According to r2SCAN meta-GGA, Hf6Sn2Si (P-62m) has an interband part of Im ε(ω) at a photon energy of 0.5 eV of 29, an interband part of Im ε(ω) at a photon energy of 0.75 eV of 27, an interband part of Im ε(ω) at a photon energy of 1 eV of 32, an interband part of Im ε(ω) at a photon energy of 1.25 eV of 30, an interband part of Im ε(ω) at a photon energy of 1.5 eV of 28 and an interband part of Im ε(ω) at a photon energy of 2 eV of 26.
According to r2SCAN meta-GGA, Y5Pd4Pt (P4/mmm, No. 123) has an interband part of Im ε(ω) at a photon energy of 3 eV of 5.2 and an interband part of Im ε(ω) at a photon energy of 5 eV of 12.
At the r2SCAN meta-GGA level, IrPtGa2 (P4/mmm, No. 123) shows an interband part of Im ε(ω) at a photon energy of 3 eV of 12 and an interband part of Im ε(ω) at a photon energy of 5 eV of 6.2.
At the r2SCAN meta-GGA level, Ca2BN2 (I4/mmm, No. 139) shows an interband part of Im ε(ω) at a photon energy of 0.5 eV of 0.00, an interband part of Im ε(ω) at a photon energy of 0.75 eV of 1.7, an interband part of Im ε(ω) at a photon energy of 1 eV of 4.5, an interband part of Im ε(ω) at a photon energy of 1.25 eV of 13, an interband part of Im ε(ω) at a photon energy of 1.5 eV of 7.5 and an interband part of Im ε(ω) at a photon energy of 2 eV of 3.4.
At the r2SCAN meta-GGA level, La2Pd4Cu3 (Cmce) shows an interband part of Im ε(ω) at a photon energy of 3 eV of 14 and an interband part of Im ε(ω) at a photon energy of 5 eV of 7.8.
At the r2SCAN meta-GGA level, MgPd14Bi (P4/mmm, No. 123) shows an interband part of Im ε(ω) at a photon energy of 3 eV of 10 and an interband part of Im ε(ω) at a photon energy of 5 eV of 5.4.
According to r2SCAN meta-GGA, Mg3Pd (Cmcm) has an interband part of Im ε(ω) at a photon energy of 0.5 eV of 74, an interband part of Im ε(ω) at a photon energy of 0.75 eV of 56, an interband part of Im ε(ω) at a photon energy of 1 eV of 31, an interband part of Im ε(ω) at a photon energy of 1.25 eV of 19, an interband part of Im ε(ω) at a photon energy of 1.5 eV of 20 and an interband part of Im ε(ω) at a photon energy of 2 eV of 12.
According to r2SCAN meta-GGA, Ba2Pt2Au (Immm, No. 71) has an interband part of Im ε(ω) at a photon energy of 0.5 eV of 15, an interband part of Im ε(ω) at a photon energy of 0.75 eV of 18, an interband part of Im ε(ω) at a photon energy of 1 eV of 23, an interband part of Im ε(ω) at a photon energy of 1.25 eV of 19, an interband part of Im ε(ω) at a photon energy of 1.5 eV of 14 and an interband part of Im ε(ω) at a photon energy of 2 eV of 11.
According to r2SCAN meta-GGA, Ti2Ir (Cmcm, No. 63) has an interband part of Im ε(ω) at a photon energy of 3 eV of 19 and an interband part of Im ε(ω) at a photon energy of 5 eV of 13.
At the r2SCAN meta-GGA level, NbWMoCr (F-43m, No. 216) shows an interband part of Im ε(ω) at a photon energy of 0.5 eV of 58, an interband part of Im ε(ω) at a photon energy of 0.75 eV of 38, an interband part of Im ε(ω) at a photon energy of 1 eV of 39, an interband part of Im ε(ω) at a photon energy of 1.25 eV of 42, an interband part of Im ε(ω) at a photon energy of 1.5 eV of 30 and an interband part of Im ε(ω) at a photon energy of 2 eV of 25.
At the r2SCAN meta-GGA level, Pt2Ga5 (C2/c) shows an interband part of Im ε(ω) at a photon energy of 3 eV of 18 and an interband part of Im ε(ω) at a photon energy of 5 eV of 6.7.
According to r2SCAN meta-GGA, LaIr6Sn4 (P-6m2, No. 187) has an interband part of Im ε(ω) at a photon energy of 3 eV of 13 and an interband part of Im ε(ω) at a photon energy of 5 eV of 9.6.
At the r2SCAN meta-GGA level, Au8Ge2Bi (C2/m, No. 12) shows an interband part of Im ε(ω) at a photon energy of 0.5 eV of 115, an interband part of Im ε(ω) at a photon energy of 0.75 eV of 90, an interband part of Im ε(ω) at a photon energy of 1 eV of 61, an interband part of Im ε(ω) at a photon energy of 1.25 eV of 39, an interband part of Im ε(ω) at a photon energy of 1.5 eV of 32 and an interband part of Im ε(ω) at a photon energy of 2 eV of 20.
According to r2SCAN meta-GGA, ZrTi2 (Cmcm, No. 63) has an interband part of Im ε(ω) at a photon energy of 3 eV of 16 and an interband part of Im ε(ω) at a photon energy of 5 eV of 6.9.
According to r2SCAN meta-GGA, Sc6AsSe2S3 (C2/m, No. 12) has an interband part of Im ε(ω) at a photon energy of 3 eV of 4.0 and an interband part of Im ε(ω) at a photon energy of 5 eV of 6.5.
According to r2SCAN meta-GGA, Ca5MgGa6 (Immm, No. 71) has an interband part of Im ε(ω) at a photon energy of 0.5 eV of 119, an interband part of Im ε(ω) at a photon energy of 0.75 eV of 49, an interband part of Im ε(ω) at a photon energy of 1 eV of 35, an interband part of Im ε(ω) at a photon energy of 1.25 eV of 35, an interband part of Im ε(ω) at a photon energy of 1.5 eV of 25 and an interband part of Im ε(ω) at a photon energy of 2 eV of 13.
At the r2SCAN meta-GGA level, DyAu2Al2 (P4/nmm, No. 129) shows an interband part of Im ε(ω) at a photon energy of 0.5 eV of 53, an interband part of Im ε(ω) at a photon energy of 0.75 eV of 30, an interband part of Im ε(ω) at a photon energy of 1 eV of 26, an interband part of Im ε(ω) at a photon energy of 1.25 eV of 23, an interband part of Im ε(ω) at a photon energy of 1.5 eV of 19 and an interband part of Im ε(ω) at a photon energy of 2 eV of 11.
At the r2SCAN meta-GGA level, Y3Os8B6 (Fmmm, No. 69) shows an interband part of Im ε(ω) at a photon energy of 3 eV of 13 and an interband part of Im ε(ω) at a photon energy of 5 eV of 9.0.
According to r2SCAN+rVV10, HgBiSb (P21/m) has an interband part of Im ε(ω) at a photon energy of 3 eV of 26 and an interband part of Im ε(ω) at a photon energy of 5 eV of 6.4.
At the r2SCAN meta-GGA level, Ti2Si2AsSe (P4mm, No. 99) shows an interband part of Im ε(ω) at a photon energy of 3 eV of 23 and an interband part of Im ε(ω) at a photon energy of 5 eV of 14.
According to r2SCAN meta-GGA, LiAg5Cl8 (I-4) has an interband part of Im ε(ω) at a photon energy of 3 eV of 0.22 and an interband part of Im ε(ω) at a photon energy of 5 eV of 1.4.
According to r2SCAN meta-GGA, Ag2AuGa2 (C2/c, No. 15) has an interband part of Im ε(ω) at a photon energy of 3 eV of 10 and an interband part of Im ε(ω) at a photon energy of 5 eV of 3.7.
According to r2SCAN meta-GGA, Hf2AsP (R3m, No. 160) has an interband part of Im ε(ω) at a photon energy of 0.5 eV of 23, an interband part of Im ε(ω) at a photon energy of 0.75 eV of 49, an interband part of Im ε(ω) at a photon energy of 1 eV of 42, an interband part of Im ε(ω) at a photon energy of 1.25 eV of 31, an interband part of Im ε(ω) at a photon energy of 1.5 eV of 24 and an interband part of Im ε(ω) at a photon energy of 2 eV of 20.
According to r2SCAN meta-GGA, La2Al3Ge (Pmm2) has an interband part of Im ε(ω) at a photon energy of 0.5 eV of 14, an interband part of Im ε(ω) at a photon energy of 0.75 eV of 7.9, an interband part of Im ε(ω) at a photon energy of 1 eV of 16, an interband part of Im ε(ω) at a photon energy of 1.25 eV of 31, an interband part of Im ε(ω) at a photon energy of 1.5 eV of 32 and an interband part of Im ε(ω) at a photon energy of 2 eV of 16.
At the r2SCAN+rVV10 level, Y6Te3Se2S (C2/m) shows an interband part of Im ε(ω) at a photon energy of 0.5 eV of 43, an interband part of Im ε(ω) at a photon energy of 0.75 eV of 22, an interband part of Im ε(ω) at a photon energy of 1 eV of 24, an interband part of Im ε(ω) at a photon energy of 1.25 eV of 17, an interband part of Im ε(ω) at a photon energy of 1.5 eV of 15 and an interband part of Im ε(ω) at a photon energy of 2 eV of 9.3.
According to r2SCAN meta-GGA, NbNiPd2 (Pmmn) has an interband part of Im ε(ω) at a photon energy of 3 eV of 28 and an interband part of Im ε(ω) at a photon energy of 5 eV of 9.9.
According to r2SCAN+rVV10, KHgAs (P63/mmc, No. 194) has an interband part of Im ε(ω) at a photon energy of 0.5 eV of 12, an interband part of Im ε(ω) at a photon energy of 0.75 eV of 8.4, an interband part of Im ε(ω) at a photon energy of 1 eV of 8.1, an interband part of Im ε(ω) at a photon energy of 1.25 eV of 7.2, an interband part of Im ε(ω) at a photon energy of 1.5 eV of 5.8 and an interband part of Im ε(ω) at a photon energy of 2 eV of 4.9.
At the r2SCAN meta-GGA level, Nb6InSn (Amm2, No. 38) shows an interband part of Im ε(ω) at a photon energy of 0.5 eV of 53, an interband part of Im ε(ω) at a photon energy of 0.75 eV of 63, an interband part of Im ε(ω) at a photon energy of 1 eV of 48, an interband part of Im ε(ω) at a photon energy of 1.25 eV of 42, an interband part of Im ε(ω) at a photon energy of 1.5 eV of 35 and an interband part of Im ε(ω) at a photon energy of 2 eV of 23.
According to r2SCAN meta-GGA, ZrNi2Pd (P4/mmm, No. 123) has an interband part of Im ε(ω) at a photon energy of 0.5 eV of 7.4, an interband part of Im ε(ω) at a photon energy of 0.75 eV of 13, an interband part of Im ε(ω) at a photon energy of 1 eV of 16, an interband part of Im ε(ω) at a photon energy of 1.25 eV of 21, an interband part of Im ε(ω) at a photon energy of 1.5 eV of 39 and an interband part of Im ε(ω) at a photon energy of 2 eV of 52.
At the r2SCAN meta-GGA level, La2ScIr4Ga3 (P-4m2, No. 115) shows an interband part of Im ε(ω) at a photon energy of 3 eV of 17 and an interband part of Im ε(ω) at a photon energy of 5 eV of 9.2.
At the r2SCAN meta-GGA level, CuAu6Zn8 (R-3, No. 148) shows an interband part of Im ε(ω) at a photon energy of 3 eV of 8.5 and an interband part of Im ε(ω) at a photon energy of 5 eV of 4.6.
At the r2SCAN meta-GGA level, Zr2BiP (R3m, No. 160) shows an interband part of Im ε(ω) at a photon energy of 3 eV of 14 and an interband part of Im ε(ω) at a photon energy of 5 eV of 9.1.